ordered MoS0.25Se0.5Te1.25 in P3m1, #156, neutral fluorine at an interstitial site, 36-atom cell, from the pure elements
functional: rVV10
defect formation energy: -1.0 eV

ordered Sn0.3125Ge0.5625Si0.125 in Cm, #8, neutral tin monovacancy (site 2 of 5), 48-atom cell, from the pure elements
functional: DFT-PBEsol
remark: doubtful
defect formation energy: -0.1 eV

Te2Se in R3m, #160, neutral tellurium monovacancy (6-fold site), 48-atom cell, Te-rich
functional: DFT (r2SCAN)
remark: doubtful: it includes the strain energy of another functional's geometry
defect formation energy: 0.5 eV

CaMg6Cu6 in P6/mmm, #191, neutral copper monovacancy, 39-atom cell, from the pure elements
functional: DFT-PBEsol
defect formation energy: 0.9 eV

TlIn4I5 in R-3m, neutral I vacancy (site 3 of 3), 30-atom cell, from the pure elements
functional: DFT (r2SCAN)
defect formation energy: 2.9 eV

ordered Cd0.75Zn0.25S0.25Te0.75 in Amm2, #38, neutral antisite tellurium on the sulfur sublattice, 32-atom cell, from the pure elements
functional: DFT-PBEsol
defect formation energy: 0.1 eV

RbMgAuTe2 in C2/m, #12, neutral rubidium monovacancy, 30-atom cell, from the pure elements
functional: DFT-PBEsol
defect formation energy: 2.7 eV

Mg10LaPd2 in P-1, #2, neutral antisite magnesium on the palladium sublattice, 26-atom cell, from the pure elements
functional: DFT-PBEsol
remark: doubtful: it relaxed to a cell whose proportions differ from the given one's by over 8%
defect formation energy: 1.4 eV

Y5Ir2Sb in Fmmm, #69, neutral antimony monovacancy, 32-atom cell, from the pure elements
functional: hybrid DFT (HSE06)
remark: doubtful: it includes the strain energy of another functional's geometry
defect formation energy: 3.3 eV

ordered In0.5Ga0.375Al0.125Sb in Cm, #8, neutral antisite indium on the gallium sublattice (site 3 of 3), 32-atom cell, from the pure elements
functional: DFT-PBEsol
remark: doubtful: it relaxed to a cell whose proportions differ from the given one's by over 8%
defect formation energy: 0.0 eV

Bi2Sb4SeTe8 in P3m1, #156, neutral antisite bismuth on the tellurium sublattice (site 3 of 8), 45-atom cell, from the pure elements
functional: r2SCAN+D4
remark: doubtful: it includes the strain energy of another functional's geometry
defect formation energy: 1.3 eV

Ta2MoN3 in P-6m2, #187, neutral antisite molybdenum on the tantalum sublattice, 24-atom cell, from the pure elements
functional: DFT (r2SCAN)
defect formation energy: 1.6 eV

BaAlGe in P63/mmc, neutral Ge vacancy, 48-atom cell, from the pure elements
functional: PET-OMAD-S (machine-learned potential)
defect formation energy: 2.3 eV

La7Bi2SbN2 in I4/mmm, neutral O interstitial, 24-atom cell, from the pure elements
functional: r2SCAN+D4
defect formation energy: -4.4 eV

CsCr5Se8 in C2/m, neutral Cr interstitial, 28-atom cell, from the pure elements
functional: optPBE-vdW
remark: doubtful: it includes the strain energy of another functional's geometry
defect formation energy: 1.6 eV

ordered CuGa0.5Al0.5O2 in Pmma, #51, neutral fluorine at an interstitial site, 32-atom cell, from the pure elements
functional: SCAN+rVV10
remark: doubtful: it includes the strain energy of another functional's geometry
defect formation energy: -2.0 eV

Ca2Ga5Al3 in P-4m2, neutral Ga-on-Al antisite (5-fold site), 30-atom cell, from the pure elements
functional: DFT-PBEsol
defect formation energy: -0.3 eV

ordered Ag7Sn0.5Ge0.5 in Amm2, #38, neutral silver monovacancy (site 3 of 7), 32-atom cell, from the pure elements
functional: DFT-PBEsol
defect formation energy: 0.8 eV

Ti4NiAgAl6 in Imm2, #44, neutral antisite nickel on the aluminum sublattice (site 4 of 6), 24-atom cell, from the pure elements
functional: DFT (r2SCAN)
defect formation energy: 0.4 eV

AuCu7Sn8 in P-3m1, #164, neutral tin monovacancy (site 3 of 4), 48-atom cell, from the pure elements
functional: hybrid DFT (HSE06)
remark: doubtful: it includes the strain energy of another functional's geometry
defect formation energy: 1.4 eV

RbLiSiF6 in P312, #149, neutral fluorine monovacancy, 27-atom cell, from the pure elements
functional: DFT (r2SCAN)
defect formation energy: 6.6 eV

ordered Hg0.5Zn0.5Se0.5Te0.5 in Pm, #6, neutral tellurium monovacancy (next to 3 Hg and 1 Zn), 24-atom cell, from the pure elements
functional: PET-OMat-S (machine-learned potential)
defect formation energy: 1.2 eV

La5Ge2Te in Fmmm, #69, neutral tellurium self-interstitial, 32-atom cell, from the pure elements
functional: BEEF-vdW
remark: doubtful: it includes the strain energy of another functional's geometry
defect formation energy: 0.2 eV

TaW2SnS8 in Imm2, #44, neutral lithium at an interstitial site, 24-atom cell, from the pure elements
functional: DFT (LDA)
remark: doubtful: it includes the strain energy of another functional's geometry
defect formation energy: -1.9 eV